Calculated properties

According to HISS + one-dimensional multiphonon theory with HSE06 coupling, a nitrogen-on-oxygen substitution complexed with an oxygen vacancy in monoclinic HfO2 [#14] (on the O site with 4 Hf neighbours at a mean 2.20 Å and the O site with 3 Hf neighbours at a mean 2.08 Å, net spin 1 μB at charge 0 and 0 μB at charge -1, in a metastable form at charge -1) (remark: such values missed their lab check badly, and real capture can be far faster) has a direct multiphonon capture cross-section at 300 K (electron capture at charge 0) of 2e-16 cm².

At the DD-r2SCAN + one-dimensional multiphonon theory with HSE06 coupling level, a copper-on-germanium substitution in rutile GeO2 [#136] (net spin 3 μB at charge 0 and 2 μB at charge -1) (remark: from an extrapolated curve; near or past the s-wave limit, so it only shows fast capture; such values missed their lab check badly, and real capture can be far faster) shows a direct multiphonon capture cross-section at 300 K (hole capture at charge -1) of 1.8e-12 cm².

At the r2SCAN + one-dimensional multiphonon theory with HSE06 coupling level, Hg on Ti's site in rutile TiO2 [P42/mnm] (net spin 0 μB at charge 0 and 1 μB at charge -1, in a metastable form at charge 0) (remark: one charge is never the lowest (negative U); depends on the cell's size; from an extrapolated curve; such values missed their lab check badly, and real capture can be far faster) shows a direct multiphonon capture cross-section at 300 K (electron capture at charge 0) of 1.7e-18 cm².

According to r2SCAN + one-dimensional multiphonon theory with HSE06 coupling, gold at a substitutional site in C [#227] (net spin 1 μB at charge +2 and 2 μB at charge +1) (remark: the spin is unsure; the carrier changes its orbital on the way; from an extrapolated curve; other routes probably dominate; such values missed their lab check badly, and real capture can be far faster) has a direct multiphonon capture cross-section at 300 K (hole capture at charge +1) of 1.6e-18 cm².

At the HSE06 + one-dimensional multiphonon theory level, a carbon-on-lanthanum substitution in hexagonal La2O3 (net spin 1 μB at charge +2 and 0 μB at charge +1) (remark: the same atoms are lower as another defect; the host also self-traps holes; from an extrapolated curve; such values missed their lab check badly, and real capture can be far faster) shows a direct multiphonon capture cross-section at 300 K (hole capture at charge +1) of 2.5e-17 cm², a direct multiphonon capture cross-section at 150 K (hole capture at charge +1) of 4.2e-18 cm², a direct multiphonon capture cross-section at 450 K (hole capture at charge +1) of 5.6e-17 cm², a direct multiphonon capture coefficient at 300 K (hole capture at charge +1) of 2e-10 cm³/s and an activation energy of the capture cross-section near 300 K (hole capture at charge +1) of 0.06 eV.

At the r2SCAN + one-dimensional multiphonon theory with HSE06 coupling level, a mercury-on-titanium substitution in tetragonal SrTiO3 (net spin 0 μB at charge +2 and 1 μB at charge +1) (remark: one charge is never the lowest (negative U); depends on the cell's size; may include a distortion of the host itself; other routes probably dominate; such values missed their lab check badly, and real capture can be far faster) shows a direct multiphonon capture cross-section at 300 K (electron capture at charge +2) of 1.9e-16 cm² and a direct multiphonon capture cross-section at 300 K (hole capture at charge +1) of 5.5e-18 cm².

According to r2SCAN + one-dimensional multiphonon theory with HSE06 coupling, Ni on Sn's site in rutile SnO2 [P42/mnm] (net spin 3 μB at charge -1 and 2 μB at charge -2) (remark: the spin is unsure; from an extrapolated curve; other routes probably dominate; such values missed their lab check badly, and real capture can be far faster) has a direct multiphonon capture cross-section at 300 K (hole capture at charge -2) of 9.6e-17 cm².

At the HISS + one-dimensional multiphonon theory with HSE06 coupling level, a titanium-on-zirconium substitution in baddeleyite (ZrO2) (net spin 1 μB at charge +1 and 0 μB at charge 0) (remark: the same atoms are lower as another defect; the host also self-traps holes; from an extrapolated curve; near or past the s-wave limit, so it only shows fast capture; such values missed their lab check badly, and real capture can be far faster) shows a direct multiphonon capture cross-section at 300 K (hole capture at charge 0) of 2.1e-14 cm².

At the DD-r2SCAN + one-dimensional multiphonon theory with HSE06 coupling level, an oxygen-on-nitrogen substitution complexed with a nitrogen vacancy in beta-Si3N4 [#176] (on the N site with 3 Si neighbours at a mean 1.73 Å and the N site with 3 Si neighbours at a mean 1.74 Å, net spin 0 μB at charge -2 and 1 μB at charge -3) (remark: the repulsion is overstated; such values missed their lab check badly, and real capture can be far faster) shows a direct multiphonon capture cross-section at 300 K (electron capture at charge -2) of 5.6e-21 cm².

According to HSE06 + one-dimensional multiphonon theory, Al on Si's site in ZrSiO4 [I41/amd] (net spin 2 μB at charge +1 and 1 μB at charge 0) (remark: the same atoms are lower as another defect; from an extrapolated curve; such values missed their lab check badly, and real capture can be far faster) has a direct multiphonon capture cross-section at 300 K (hole capture at charge 0) of 5.4e-17 cm², a direct multiphonon capture cross-section at 150 K (hole capture at charge 0) of 6.7e-18 cm², a direct multiphonon capture cross-section at 450 K (hole capture at charge 0) of 1.6e-16 cm², a direct multiphonon capture coefficient at 300 K (hole capture at charge 0) of 3.2e-10 cm³/s and an activation energy of the capture cross-section near 300 K (hole capture at charge 0) of 0.08 eV.

At the DD-r2SCAN + one-dimensional multiphonon theory with HSE06 coupling level, an antimony-on-yttrium substitution in cubic Y2O3 (on the Y site with 6 O neighbours at a mean 2.28 Å, net spin 0 μB at charge 0 and 1 μB at charge -1, in a metastable form at charge -1) (remark: one charge is never the lowest (negative U); the carrier changes its orbital on the way; from an extrapolated curve; other routes probably dominate; such values missed their lab check badly, and real capture can be far faster) shows a direct multiphonon capture cross-section at 300 K (electron capture at charge 0) of 3.7e-18 cm².

According to r2SCAN + one-dimensional multiphonon theory with HSE06 coupling, Au on Si's site next to Bi on Si's site in diamond cubic Si [Fd-3m] (net spin 0 μB at charge 0 and 1 μB at charge -1) (remark: the spin is unsure; from an extrapolated curve; other routes probably dominate; such values missed their lab check badly, and real capture can be far faster) has a direct multiphonon capture cross-section at 300 K (hole capture at charge -1) of 2e-19 cm².